First-principles data

red bronze KMo3O9 in C2/m (geometry: r2SCAN+U) was studied in PBEsol with its own U and V, where its spin moment of Mo equals 0.18 μB.

Within r2SCAN+rVV10, Mo5Ge3 in P63/mcm is found to have a spin moment of Mo of 0.18 μB.

GaMo4S8 in F-43m was studied in vdW-DF-cx, where its spin moment of Mo equals 0.15 μB.

delta3-MoN was studied in LAK, where its spin moment of Mo equals 0.00 μB.